tetragonal In5Bi3 (space group I4/mcm), after r2SCAN structural relaxation | r2SCAN with spin–orbit coupling + Boltzmann transport with a constant mean free path (remark: the same calculation in r2SCAN missed its lab check; without dispersion, so weakly bound layers or chains may lie too far apart; a component's sign depends on the scattering that is assumed; may not be converged) | ordinary weak-field Hall coefficient at 295 K (negative if electron-like) (field along a) -17.0 ×10⁻¹⁰ m³/C | ordinary weak-field Hall coefficient at 295 K (negative if electron-like) (field along c) 1.50 ×10⁻¹⁰ m³/C | ordinary weak-field Hall coefficient at 295 K (negative if electron-like) (averaged over directions) -10.8 ×10⁻¹⁰ m³/C
NbNiAs (space group Pnma), r2SCAN structure, axes b < a < c | r2SCAN + Boltzmann transport with a constant mean free path (remark: this method missed its lab check; the bands' parts of the mean Hall coefficient nearly cancel, so unequal scattering could change even its sign) | ordinary weak-field Hall coefficient at 295 K (negative if electron-like) (field along a) 25.9 ×10⁻¹⁰ m³/C | ordinary weak-field Hall coefficient at 295 K (negative if electron-like) (field along b) 34.3 ×10⁻¹⁰ m³/C | ordinary weak-field Hall coefficient at 295 K (negative if electron-like) (field along c) -11.5 ×10⁻¹⁰ m³/C | ordinary weak-field Hall coefficient at 295 K (negative if electron-like) (averaged over directions) 16.2 ×10⁻¹⁰ m³/C